Calculated properties

r²SCAN gives V_Ga at an undissociated perfect screw dislocation in GaAs (gallium monoarsenide) [F-43m] (Burgers vector 1/2⟨110⟩, line along ⟨110⟩, core structure: glide set, reconstructed with a double period, one defect per 16.0 Å of line) a distance of the lowest-energy site from the dislocation core centre, charge state -1 of 1.3 Å and an excess Voronoi volume of its most stable site in the clean dislocation core, for charge state -1 of 5.3 %.